Calculated properties

With HSEsol+SOC, we obtain for a (10-10)-oriented surface of Ta2IrAl3 (space group P6_3/mmc) (8.9 Å film) a computed Eg of 0.00 eV.
Calculations on the (11-20) surface of HgBiAs (space group P3m1) (8.2 Å film) with r2SCAN yield a computed Eg of 0.98 eV.
Calculations on a (001)-oriented surface of CoCu2 (space group P2/m) (6.2 Å film) with PBEsol yield a computed Eg of 0.00 eV.
With r2SCAN, we obtain for V6GaNi (space group Pm-3) a computed Eg of 0.00 eV.
Calculations on a (010)-oriented surface of TlHfS2F (space group P2_1/m) (7.3 Å film) with HSE12 yield a computed Eg of 3.50 eV.
With OFR2, we obtain for Sc3Fe2RuSi3 (space group Amm2) a computed Eg of 0.00 eV.
With HSE06, we obtain for In2AlAs3 (space group Cmc2_1) a computed Eg of 1.10 eV.
Calculations on MgHfNiZn (space group F-43m) with HISS+SOC yield a computed Eg of 0.00 eV.
Calculations on Zr2Ti2BiSb (space group I4mm) with PBEsol yield a computed Eg of 0.00 eV.
With HISS+SOC, we obtain for TaNbSn (space group I4mm) a computed Eg of 0.00 eV.
Calculations on ScGe3 (space group Cmcm) with r2SCAN+SOC yield a computed Eg of 0.00 eV.
Calculations on Ni6TiSi4 (space group P-6m2) with vdW-DF-C09 yield a computed Eg of 0.00 eV.